We ran r2SCAN meta-GGA on Ag2PdCd intermetallic (P4/mmm, tetragonal) and found that its density of states within about 0.4 eV of the Fermi energy is 0.265 states/eV per atom.

We ran optB88-vdW on a V_As (q = 0) center (site 2 of 2) in La8As4PSe3 (R-3m, rhombohedral) (periodic cell with 32 atoms) and found that its density of states within about 0.4 eV of the Fermi energy is 0.489 states/eV per atom.

When a V_La (q = 0) center (site 2 of 2) in La2ScZrAs4 (lanthanum scandium zirconium arsenide) (P2/m, monoclinic) (periodic cell with 32 atoms) is calculated with HISS, the density of states within about 0.4 eV of the Fermi energy is 0.115 states/eV per atom.

When a V_Si (q = 0) center (site 2 of 3) in Zr2Pt3PdSi4 (zirconium platinum palladium silicide) (P-4m2, tetragonal) (periodic cell with 40 atoms) is calculated with r²SCAN+rVV10, the density of states within about 0.4 eV of the Fermi energy is 0.416 states/eV per atom.

When a Nb_Ni center in L12 FeNi3 (Pm-3m, cubic) (1 out of 24) is calculated with HSE06 hybrid DFT, the density of states within about 0.4 eV of the Fermi energy is 0.247 states/eV per atom, the electron spin polarization in an energy window around E_F is -0.28 %, the net spin magnetisation per cell is 42.11 Bohr magnetons and the largest single-site spin moment (m_max) is 3.468 Bohr magnetons.

When a V_C (q = 0) center in Mn2AuC (manganese gold carbide) (P63/mmc, hexagonal) (periodic cell with 32 atoms) is calculated with r2SCAN meta-GGA, the density of states within about 0.4 eV of the Fermi energy is 0.409 states/eV per atom, the electron spin polarization in an energy window around E_F is -44.87 %, the net spin magnetisation per cell is 47.94 Bohr magnetons and the largest single-site spin moment (m_max) is 3.294 Bohr magnetons.

We ran HSE12 on Zr substituting for Sc in Sc3RhGa3Si2 (P31m) (1 in 9) and found that its density of states within about 0.4 eV of the Fermi energy is 0.233 states/eV per atom.

When YbFe2Ge2 (ytterbium iron germanide) (I4/mmm, tetragonal) is calculated with rVV10 (remark: 4f moments left out), the density of states within about 0.4 eV of the Fermi energy is 0.819 states/eV per atom, the electron spin polarization in an energy window around E_F is -32.13 % and the largest single-site spin moment (m_max) is 1.732 Bohr magnetons.

We ran HSE06 hybrid DFT on Fe3Ni3Pt8In2 intermetallic (Fmm2, orthorhombic) and found that its density of states within about 0.4 eV of the Fermi energy is 0.305 states/eV per atom, its electron spin polarization in an energy window around E_F is -29.05 % and its largest single-site spin moment (m_max) is 3.737 Bohr magnetons.

When Nb2IrCo3 (P63/mmc) is calculated with OFR2 (remark: doubtful: a missing or small moment may come from starting with too little spin, or none), the density of states within about 0.4 eV of the Fermi energy is 1.308 states/eV per atom.

When Y3ZnAl2 intermetallic (P4/mmm, tetragonal) is calculated with MVS, the density of states within about 0.4 eV of the Fermi energy is 0.430 states/eV per atom.

We ran DFT (PBEsol) on a neutral Ni-on-Pt antisite (4-fold site) in La2Pt3NiGa4 (P-4m2) (30-atom cell) and found that its density of states within about 0.4 eV of the Fermi energy is 0.690 states/eV per atom.